First-principles data

| Compound | Symmetry | Case | Method | Remark | Result |
|---|---|---|---|---|---|
| reaction Ru(chd)(CO)3* → Ru(cyclo[CH2CHCHCHCHCH])(CO)3* + H* on Al-terminated RuAl(100) precovered with 4.3 C2H5 per nm² | - | 1.61 nm² cell, chd: 1,3-cyclohexadiene | optB88-vdW//rev-vdW-DF2 | the same calculation in rev-vdW-DF2 missed its lab check on clean surfaces' barriers; the barrier may be too high, as the path starts above the reactants' lowest state; no saddle was found on the path; it binds differently on the clean surface | gas-referenced peak energy of the proposed pathway relative to that on the bare surface 1.86 eV |
| third transition state for H$_3$PO$_4$-assisted hydrolysis of the Si–N bond in the silicon nitride cluster model Si(OH)$_3$-NHSiF$_3$ in aqueous solution | - | 3 further explicit waters, etchant at 1 mol/L, associative path; at this point: Si-N breaks | B3LYP-D4/C-PCM | - | Si–N_LG distance (LG: leaving group) 2.291 Å; magnitude of the imaginary vibrational frequency 95 cm^-1 |
| amorphous ternary oxide containing gallium and zinc in a mole ratio of 1 to 1 | - | O atom (bonded to 2 Ga and 1 Zn; 3.23 Å from the defect) (the lower in coupling of 2 such) at an O vacancy with one H 2.4 Å away (charge -1; as H on metal; the missing O was bonded to 1 Ga and 2 Zn; the metals nearest to the vacant site are Ga at 1.4 Å, Zn at 1.6 Å, Zn at 1.7 Å, Ga at 3.3 Å and Ga at 3.4 Å) | r2SCAN | such values missed their lab check; a learned potential made the glass; metals trap two of the electrons | ¹⁷O quadrupolar coupling constant C_Q 4.88 MHz; electric field gradient asymmetry parameter 0.37 |
| palladium silicide (Pd$_2$Si) | P$\bar{6}$2m, No. 189 | vacancy-assisted rhenium migration, Pd-site substitutional–vacancy pair, vacancy also on the Pd site | r2SCAN | not checked against measurements | vacancy–solute binding energy, positive for attraction 0.21 eV |
| hydrogenated amorphous SiCN with 21 atomic percent hydrogen (simulated as Si$_{46}$N$_{32}$C$_{26}$H$_{28}$) | - | one CH4 molecule, at one cell's bottleneck, in a ring of 9 Si, 4 C and 5 N atoms, centred 1.18 Å from the nearest atom of the undisturbed glass, closest contact H to H 1.65 Å, at the transition state | r2SCAN+rVV10 | the glass is a bond-switching model; for the intact gas, which may also react with the glass | guest harm. vib. freq. (highest, glass fixed) 3300 cm^-1; harmonic vibrational frequency of the guest's 2nd highest mode with the glass atoms frozen 3250 cm^-1; 3rd highest harmonic vibrational wavenumber of the guest in the rigid glass 3150 cm^-1; 4th highest harmonic normal-mode frequency of the gas species with the glass network fixed 3040 cm^-1; 5th highest harmonic normal-mode frequency of the gas species with the glass network fixed 1560 cm^-1; 6th highest harmonic normal-mode frequency of the gas species with the glass network fixed 1540 cm^-1 |
| amorphous ternary oxide containing indium and zinc in a mole ratio of 1 to 2 | - | O atom (bonded to 1 In and 3 Zn; 3.92 Å from the defect) at interstitial H (charge -1; as a hydroxyl; nearest metals Zn at 2.5 Å, Zn at 2.5 Å, In at 2.7 Å, In at 2.9 Å and Zn at 3.0 Å) | HSE06 on r2SCAN geometries | such values missed their lab check; a learned potential made the glass; it may ionize in a larger cell; metals trap two of the electrons, and in HSE06 such forms are almost never as stable as charge +1; includes a lasting rearrangement of the glass; the sign means little, as η is near 1 | ¹⁷O quadrupolar coupling constant C_Q -2.85 MHz |
| otherwise clean (10$\bar{1}$0)-oriented InN surface | - | reaction NH2* + H* → NH* + H2(g) (elimination from an adsorbed fragment; the group's H leaves with the other site's H, and its N atom bonds to that site) at two bonded surface atoms (In-NH2 and N-H), surface cell area 1.61 nm² | r2SCAN+rVV10 | not checked against measurements; the surface rearranged as it relaxed | ΔE to the non-interacting products (reaction energy) 3.93 eV; energy change of reaction up to the adsorbed products 3.82 eV; desorption energy E$_{des}$ (gaseous product) 0.11 eV |
| iridium oxide (IrO$_2$) | P4$_2$/mnm, No. 136 | vanadium substitutional on iridium, chemical potentials bounded by the elemental phases or spontaneous vacancy formation, competing compounds not considered | optB86b-vdW on r2SCAN geometries | not checked against measurements | V impurity formation energy in the Ir-rich limit, referenced to bulk V -4.61 eV; V impurity formation energy in the O-rich limit, referenced to bulk V -7.45 eV |